When a neutral aluminum-on-germanium antisite (Al_Ge) (site 5 of 5) in AlZr4Ge7 (space group #5) (48-atom simulation cell) is calculated with r²SCAN, the mean outward shift of the defect site's first shell of neighbours is -0.010 Å and the largest shift of a host atom is 0.138 Å.
When a neutral phosphorus vacancy (V_P) (site 5 of 5) in Ga4InP5 (space group #160) (30-atom simulation cell) is calculated with PBEsol, the mean outward shift of the defect site's first shell of neighbours is -0.188 Å and the largest shift of a host atom is 0.787 Å.